Computed values

## subsurface interstitial H under the Cu(111) surface, the most weakly bound atom of an adsorbed layer of 9.9 H atoms/nm² (5 per cell), with the others left on the surface, most stable site 2.15 to 4.3 Å deep
RPBE on rescaled rev-vdW-DF2 geometries results
remark: the same calculation in rev-vdW-DF2 missed its lab check on pure metals
ΔE relative to on-surface H: 0.58 eV

## subsurface H_i in PtSi(011) (Si termination), axes b < a < c, 1.3 H atoms/nm², most stable site 2.37 to 4.73 Å deep
r2SCAN+rVV10 on rescaled rev-vdW-DF2 geometries results
remark: the same calculation in rev-vdW-DF2 missed its lab check on pure metals; reference state: run without spin, though it may be magnetic
ΔE relative to on-surface H: 2.23 eV

## interstitial hydrogen impurity just beneath the (111) face of iridium, the most weakly bound atom of an adsorbed layer of 15.5 H atoms/nm² (9 per cell), with the others left on the surface, most stable site 2.15 to 4.3 Å deep
rev-vdW-DF2 results
remark: this method missed its lab check on pure metals
ΔE relative to on-surface H: 1.34 eV

## interstitial hydrogen impurity just beneath the (110) face of molybdenum, the most weakly bound atom of an adsorbed layer of 10.7 H atoms/nm² (6 per cell), with the others left on the surface, most stable site 2.15 to 4.3 Å deep
r2SCAN+rVV10 on rescaled rev-vdW-DF2 geometries results
remark: the same calculation in rev-vdW-DF2 missed its lab check on pure metals
ΔE relative to on-surface H: 1.30 eV

## subsurface H interstitial in NiSi(111) (Ni/Si termination), axes b < a < c, the most weakly bound atom of an adsorbed layer of 10.4 H atoms/nm² (8 per cell), with the others left on the surface, most stable site up to 2.15 Å deep
RPBE on rescaled rev-vdW-DF2 geometries results
remark: the same calculation in rev-vdW-DF2 missed its lab check on pure metals; reference state: metastable, as a structure with two adatoms bonded lies lower
ΔE relative to on-surface H: 0.43 eV

## subsurface H interstitial in Al3Sc(111) (Al/Sc termination), the most weakly bound atom of an adsorbed layer of 10.3 H atoms/nm² (9 per cell), with the others left on the surface, most stable site 2.15 to 4.3 Å deep
BEEF-vdW on rescaled rev-vdW-DF2 geometries results
remark: the same calculation in rev-vdW-DF2 missed its lab check on pure metals
ΔE relative to on-surface H: 0.76 eV

## subsurface H interstitial in RhAl(110) (Al/Rh termination), the most weakly bound atom of an adsorbed layer of 10.6 H atoms/nm² (8 per cell), with the others left on the surface, most stable site 2.15 to 4.3 Å deep
BEEF-vdW on rescaled rev-vdW-DF2 geometries results
remark: the same calculation in rev-vdW-DF2 missed its lab check on pure metals
ΔE relative to on-surface H: 1.40 eV

## subsurface interstitial H under the Ru/Si-terminated CsCl-type RuSi(110) surface, the most weakly bound atom of an adsorbed layer of 9.6 H atoms/nm² (7 per cell), with the others left on the surface, most stable site up to 2.15 Å deep
RPBE on rescaled rev-vdW-DF2 geometries results
remark: the same calculation in rev-vdW-DF2 missed its lab check on pure metals
ΔE relative to on-surface H: 1.21 eV

## subsurface H interstitial in CoSi(100) (Co/Si termination), the most weakly bound atom of an adsorbed layer of 10.3 H atoms/nm² (8 per cell), with the others left on the surface, most stable site 2.15 to 4.3 Å deep
BEEF-vdW on rescaled rev-vdW-DF2 geometries results
remark: the same calculation in rev-vdW-DF2 missed its lab check on pure metals; metastable, as a structure with two adatoms bonded lies lower; reference state: metastable, as a structure with two adatoms bonded lies lower
ΔE relative to on-surface H: 1.07 eV

## subsurface H_i in CoSi2(111) (Si termination), the most weakly bound atom of an adsorbed layer of 10.1 H atoms/nm² (5 per cell), with the others left on the surface, most stable site 2.58 to 5.16 Å deep
RPBE on rescaled rev-vdW-DF2 geometries results
remark: the same calculation in rev-vdW-DF2 missed its lab check on pure metals; the thin clean slab is slightly more stable with its upper planes slid
ΔE relative to on-surface H: 1.22 eV